Calculated properties

| Formula | Symmetry | System | Theory | Remark | Result |
|---|---|---|---|---|---|
| Na₂AgSb | #63 | hole carriers | r²SCAN + spin-orbit coupling | The undoped crystal's own electrons and holes change the coefficient by 10 μV/K or more up to 10¹⁸ per cm³ at 900 K, and the second set's often at heavier doping and lower temperature too. Those values hang on the gap, and on giving electrons and holes the same relaxation time. r2SCAN usually makes a gap too narrow. HSE06 gives these bands a gap of 0.99 eV | highest power factor over relaxation time (with a coefficient of at least 100 microvolt per K, 300 K) 9.1 ×10¹⁰ W/(m K² s) |
| La5Y3O12 | I212121 | at 600 K | DFT-r2SCAN | - | median free path (heat carriers) 43 nm; median speed (heat carriers) 2.8 km/s; median lifetime (heat carriers) 12 ps |
| RbFe2Se3 | Cmcm | - | r²SCAN+rVV10 | - | energy of formation -0.79 eV/atom |
| Zr2Fe3Si | P63/mmc | - | DFT-r2SCAN | - | rms displacement at 298 K (Zr, c) 0.064 Å; rms displacement at 298 K (Zr, perpendicular to c) 0.064 Å; rms displacement at 298 K (Fe, c) 0.061 Å; rms displacement at 298 K (Fe, perpendicular to c) 0.061 Å; rms displacement at 298 K (Si, c) 0.065 Å; rms displacement at 298 K (Si, perpendicular to c) 0.068 Å |